Calculated properties

crystal  symmetry  method  remark  net magnetic moment μ [μB/atom]
Rb2MgAlGe2  Pccm, #49  r²SCAN  the magnetic order is undecided  0.09
PbLa2Bi9O2Se7  Cm, #8  r²SCAN  -  0.00
Li6YN3  C2/m, #12  HSE  -  0.00
FeVW6Se16  Amm2, #38  r²SCAN  the magnetic order is undecided  0.04
Nd3AsTe3  I4132, #214  r2SCAN+rVV10  4f moments left out  0.00
ThGe2 (thorium digermanide)  Cmcm, #63  r²SCAN  -  0.00
Ti2Pt2N  P-3m1  r²SCAN  -  0.00
TlGa2(BO3)3  P-62c, #190  r2SCAN+rVV10  -  0.00
Y2Sc2Zr3Ta4C8  C2/m, #12  r²SCAN  -  0.00
Bi10PdO9Br10  P-4, #81  r2SCAN+rVV10  -  0.00
VMnP  P4/nmm  r2SCAN+rVV10  -  0.00
Ti6TlB11  Cmmm, #65  r²SCAN  the magnetic order is undecided  0.01
MnGaN2  P-4m2, #115  r²SCAN  -  1.00
W2NiPt3  Pmmm, #47  r²SCAN  -  0.00
YRhIn  P-62m  r²SCAN  -  0.00
1T-molybdenum(IV) sulfide  P-3m1, #164  r2SCAN+rVV10  -  0.00